First-principles data

compound  case  method  remark  result
unsupported (101) nanosheet comprising 8 cationic layers of orthorhombic Pca21-HfO₂  ε_biaxial = +1.5%, bare slab, polar axis ∥ [001]  HSE06 on r2SCAN+rVV10 geometries  not checked against measurements; it may have no barrier to the lower form; only metastable; the k-mesh can miss a band edge  IE (positive polar face) 5.26 eV; ionization energy of the negative polar surface 7.50 eV; EA of the positively polarized surface 1.64 eV; electron affinity of the negative polar surface 3.87 eV; calculated band-gap energy (counting any surface states) 3.62 eV
isolated slab with 4 metal-atom layers built from bulk P42/nmc Hf₀.₅Zr₀.₅O₂ in the (101) orientation  indexed with a = 3.6 Å, b = 3.6 Å, c = 5.2 Å, alternating Hf/Zr layers, no adsorbates  HSE06 on r2SCAN+rVV10 geometries  not checked against measurements; the k-mesh can miss a band edge  depth of the valence band maximum below the higher of the two surface vacuum levels 7.83 eV; ionization energy of the surface with the lower vacuum level 7.82 eV; electron affinity of the surface with the higher vacuum level 2.30 eV; electron affinity relative to the lower of the film's two vacuum levels 2.30 eV; calculated band-gap energy (counting any surface states) 5.53 eV